Simulation summary

* IrSn3Sr in I4mm: r2SCAN theoretical band gap in the presence of spin-orbit coupling 0.00 eV
* Ag5CrCl8 in Cmmm: r2SCAN+U conduction-band effective mass along a 14 m_e
* K2CeAu2Se4 in C2/m: r2SCAN+rVV10 magnetic moment 0.00 μB/atom
* Sr2ZnBiSb in Cmc21: r2SCAN+rVV10 elastic constant C44 15.8 GPa, elastic constant C55 27.7 GPa, elastic constant C66 33.2 GPa